Calculated properties

According to HSE06 on r2SCAN geometries, an O atom (bonded to 4 Zn; 2.57 Å from the defect) at an O vacancy (charge 0; the missing O was bonded to 2 In and 2 Zn; nearest metals In at 1.7 Å, Zn at 1.9 Å, Zn at 2.1 Å, In at 2.9 Å and Zn at 3.2 Å) in amorphous In-Zn oxide (In:Zn = 1:5) (remark: such values missed their lab check; a learned potential made the glass; it may ionize in a larger cell) has a ¹⁷O NMR quadrupolar coupling parameter C_Q of 1.99 MHz. According to r2SCAN meta-GGA, an O atom (bonded to 2 In and 1 Zn at 1.90 to 2.07 Å) in amorphous In-Zn-O with In:Zn = 2:1 (pristine structure from quench run 5) (remark: such values missed their lab check; a learned potential made the glass) has a ¹⁷O NMR quadrupolar coupling parameter C_Q of 5.67 MHz and a quadrupolar asymmetry of 0.48. According to LAK on r2SCAN geometries, an O atom (bonded to 2 In and 2 Ga; 3.07 Å from the defect) at interstitial H (charge +1; as a hydroxyl; nearest metals Ga at 2.5 Å, In at 2.7 Å, In at 2.8 Å, Ga at 3.1 Å and In at 3.1 Å) in amorphous In-Ga-O with In:Ga = 2:1 (remark: such values missed their lab check; a learned potential made the glass; includes a lasting rearrangement of the glass) has a ¹⁷O NMR quadrupolar coupling parameter C_Q of 2.01 MHz. At the r2SCAN meta-GGA level, an O atom (bonded to 2 In and 2 Ga at 1.87 to 2.44 Å) in In-Ga-Zn oxide (amorphous, 1:4:1 metal atomic ratio) (pristine structure from quench run 6) (remark: such values missed their lab check; a learned potential made the glass) shows a ¹⁷O NMR quadrupolar coupling parameter C_Q of 3.05 MHz and a quadrupolar asymmetry of 0.42. According to HSE06 on r2SCAN geometries, an O atom (bonded to 4 In at 2.09 to 2.22 Å) in amorphous In-Zn-O with In:Zn = 5:1 (pristine structure from quench run 3) (remark: such values missed their lab check; a learned potential made the glass) has a ¹⁷O NMR quadrupolar coupling parameter C_Q of -2.92 MHz. According to r2SCAN meta-GGA, an O atom (neighbours Ga at 1.85 Å (which has 4 O), Ga at 1.94 Å (5 O), Zn at 2.08 Å (4 O); 2.45 Å from the defect) at interstitial H (charge -1; as H on metal; nearest metals Ga at 1.6 Å, Zn at 1.9 Å, Ga at 3.0 Å, Ga at 3.2 Å and Ga at 3.2 Å) in amorphous Ga-Zn-O with Ga:Zn = 5:1 (remark: such values missed their lab check; a learned potential made the glass; usually not the lowest form at this charge) has a ¹⁷O NMR quadrupolar coupling parameter C_Q of 4.76 MHz and a quadrupolar asymmetry of 0.73. At the HSE06 on r2SCAN geometries level, an O atom (bonded to 2 In and 2 Ga at 1.90 to 2.30 Å) in In-Ga-Zn oxide (amorphous, 2:3:1 metal atomic ratio) (pristine structure from quench run 6) (remark: such values missed their lab check; a learned potential made the glass) shows a ¹⁷O NMR quadrupolar coupling parameter C_Q of 3.10 MHz. According to LAK on r2SCAN geometries, an O atom (bonded to 3 Ga and 1 Zn; 2.76 Å from the defect) at an O vacancy holding one H (charge +1; as H on metal; the missing O was bonded to 2 Ga and 2 Zn; nearest metals Ga at 1.7 Å, Ga at 2.2 Å, Zn at 2.5 Å, Zn at 2.5 Å and Zn at 2.9 Å) in amorphous Ga-Zn-O with Ga:Zn = 2:1 (remark: such values missed their lab check; a learned potential made the glass) has a ¹⁷O NMR quadrupolar coupling parameter C_Q of -2.67 MHz. At the r2SCAN meta-GGA level, an O atom (bonded to 1 Ga and 2 Zn at 1.81 to 1.90 Å) (the higher in coupling of 2 such) in amorphous Ga-Zn oxide (Ga:Zn = 1:2) (defect-free, quenched sample 7) (remark: such values missed their lab check; a learned potential made the glass) shows a ¹⁷O NMR quadrupolar coupling parameter C_Q of 5.12 MHz and a quadrupolar asymmetry of 0.29. According to r2SCAN meta-GGA, an O atom (bonded to 3 In and 1 Zn; 3.37 Å from the defect) at an O vacancy (charge 0; the missing O was bonded to 1 Ga and 3 Zn; nearest metals Zn at 1.6 Å, Ga at 1.7 Å, Zn at 2.3 Å, Zn at 2.5 Å and In at 3.2 Å) in In-Ga-Zn oxide (amorphous, 3:2:1 metal atomic ratio) (remark: such values missed their lab check; a learned potential made the glass) has a ¹⁷O NMR quadrupolar coupling parameter C_Q of -2.39 MHz and a quadrupolar asymmetry of 0.25. At the HSE06 on r2SCAN geometries level, an O atom (bonded to 1 In and 3 Ga at 1.86 to 2.32 Å) in amorphous In-Ga-O with In:Ga = 1:2 (pristine structure from quench run 6) (remark: such values missed their lab check; a learned potential made the glass) shows a ¹⁷O NMR quadrupolar coupling parameter C_Q of -4.57 MHz. At the HSE06 on r2SCAN geometries level, an O atom (bonded to 1 In, 1 Ga and 2 Zn at 1.90 to 2.18 Å) in amorphous In-Ga-Zn oxide (In:Ga:Zn = 2:1:3) (defect-free, quenched sample 5) (remark: such values missed their lab check; a learned potential made the glass; the sign means little, as η is near 1) shows a ¹⁷O NMR quadrupolar coupling parameter C_Q of 1.78 MHz. According to r2SCAN meta-GGA, an O atom (bonded to 1 In and 3 Zn; 3.82 Å from the defect) at interstitial H (charge -1; as H on metal; nearest metals Zn at 1.8 Å, In at 2.0 Å, Zn at 2.8 Å, Zn at 3.0 Å and In at 3.0 Å) in amorphous In-Zn oxide (In:Zn = 1:2) (remark: such values missed their lab check; a learned potential made the glass; usually not the lowest form at this charge) has a ¹⁷O NMR quadrupolar coupling parameter C_Q of 2.92 MHz and a quadrupolar asymmetry of 0.57. According to HSE06 on r2SCAN geometries, an O atom (bonded to 1 In and 3 Zn at 1.91 to 2.36 Å) in In-Ga-Zn oxide (amorphous, 2:1:2 metal atomic ratio) (pristine structure from quench run 7) (remark: such values missed their lab check; a learned potential made the glass) has a ¹⁷O NMR quadrupolar coupling parameter C_Q of -2.69 MHz. According to r2SCAN meta-GGA, an O atom (bonded to 1 In, 1 Ga and 1 Zn; 3.04 Å from the defect) at an O vacancy with one H 4.2 Å away (charge -1; as H on metal; the missing O was bonded to 2 In, 1 Ga and 1 Zn; the metals nearest to the vacant site are In at 1.6 Å, In at 2.0 Å, Zn at 2.2 Å, Ga at 3.3 Å and Ga at 3.4 Å) in amorphous form of InGaZnO<sub>4</sub> (remark: such values missed their lab check; a learned potential made the glass; metals trap two of the electrons, and in HSE06 such forms are almost never as stable as charge +1) has a ¹⁷O NMR quadrupolar coupling parameter C_Q of 4.12 MHz and a quadrupolar asymmetry of 0.79. At the HSE06 on r2SCAN geometries level, an O atom (bonded to 3 Ga at 1.82 to 2.02 Å) in amorphous In-Ga-O with In:Ga = 1:5 (pristine structure from quench run 7) (remark: such values missed their lab check; a learned potential made the glass) shows a ¹⁷O NMR quadrupolar coupling parameter C_Q of 4.96 MHz.